- body-centered cubic Mo, uniaxial strain ∥ [001]: +3%: r2SCAN-L basal-plane ρλ 6.256 10⁻¹⁶ Ω m², (ρλ)_c 6.255 10⁻¹⁶ Ω m², ΔE vs. the undeformed cell 16.10 meV/atom, uniaxial tensile stress (negative in compression) 10.59 GPa
- BeAg2GeTe3Se (space group P1), +1.5% (001) biaxial strain: DFT-HSE06 average volume per atom 27.5 Å³ per atom
- Ga8N5P3 (space group P3m1): DFT-r2SCAN calculated band gap Eg 0.00 eV
- LaYGaGe (space group C2): DFT-PBEsol electronic DOS in a window of about ±0.4 eV centered on the Fermi energy 0.733 states/eV per atom
- LuScGe2O7 (space group C2): DFT-r2SCAN mean Lu-site bond distance (CN = 6) 2.242 Å
- RbInO2 (space group R-3m): PBEsol+D3 E_f -1.86 eV per atom
- YScO3 (space group Imma): MACE-MPA-0 (machine-learned potential) min. optical phonon freq. at Γ (imag. as negative) -104.7 cm⁻¹
- TaTiSi2C4 (space group P3m1): DFT-r2SCAN min. optical phonon freq. at Γ (imag. as negative) 78.51 cm⁻¹
- Ti3IrCo2 (space group P4/mmm): PET-OMat-S (machine-learned potential) average volume per atom 13.9 Å³ per atom
- Ga2AlSb3 (space group P6_3mc): AM05 average volume per atom 29.0 Å³ per atom
- NbTaW (space group Imma): r2SCAN+rVV10 E_f 0.06 eV per atom
- CsSrAs (space group P4/nmm): DFT-HSE06 calculated smallest valence-to-conduction band gap at the same k-point 1.810 eV
- Sc2AlSiGe (space group Imm2): DFT-PBEsol E_f -0.74 eV per atom
- AgGa2AsTe2 (space group I-4m2): DFT-r2SCAN calculated smallest valence-to-conduction band gap at the same k-point 0.236 eV
- Ca2In2S5 (space group P-3m1): rVV10 average volume per atom 25.6 Å³ per atom
- ordered Zn0.25Cd0.5Hg0.25S (space group P-42m): DFT (LDA) min. optical phonon freq. at Γ (imag. as negative) 30.93 cm⁻¹
- ordered Mg0.5Cd0.5SiAs2 (space group I-4), uniaxial strain ∥ [110]: -1.2%: DFT-PBEsol min. optical phonon freq. at Γ (imag. as negative) 54.51 cm⁻¹
- ordered ZnSn0.5Si0.5N2 (space group I-4), -2% (001) biaxial strain: DFT-HSE06 calculated band gap Eg 2.89 eV
- InZrF5 (space group Imm2): DFT-r2SCAN theoretical density 3.329 g/cm3, mean NN distance 2.088 Å, a 7.791 Å, b-axis length 9.174 Å, lattice parameter c 4.201 Å, mean Zr-site bond distance (CN = 6) 2.023 Å
- Ti2O3 (space group C2/m): DFT-PBEsol a 4.917 Å, b-axis length 8.892 Å, lattice parameter c 2.921 Å, theoretical density 4.646 g/cm3, mean NN distance 1.993 Å, mean bond length at the O site for 4-fold coordination 2.025 Å; vs measured: Ti2O3 (hexagonal, R-3c): density 4.6 g/cm³ (theoretical density)
- SrTiPt2In (space group I-4m2), on the lattice of SrTiPt2Al: DFT-r2SCAN (remark: without LO-TO splitting) maximum zone-center phonon frequency (no LO-TO splitting) 237 cm⁻¹
- ordered Cs0.75K0.25H (space group Cmmm): DFT-HSE06 conduction-band effective mass 0.49 m₀
- Zn2OS (space group Pmmn): mBEEF calculated band gap Eg 1.68 eV; vs measured: ZnO0.5S0.5 (alloy): band gap 2.6 eV (film)
- MoRuCoSi3 (space group Pmm2): DFT-PBEsol electronic DOS in a window of about ±0.4 eV centered on the Fermi energy 0.455 states/eV per atom